Crystal, Symmetry, Method, Remark, E − E(F-43m) [meV atom⁻¹]
tetragonal AgAuSn, #107, HSE06, doubtful: it includes the strain energy of another functional's geometry, 10.67
hexagonal GePtZr, #186, HSEsol, doubtful: it includes the strain energy of another functional's geometry, 52.81
hexagonal GeHfPt, #189, HSE06, doubtful: it includes the strain energy of another functional's geometry, 132.3
hexagonal AlCuNiZr, #187, SCAN, doubtful: it includes the strain energy of another functional's geometry, -13.59
hexagonal CuMgP, #186, RPA@r2SCAN, -, -5.44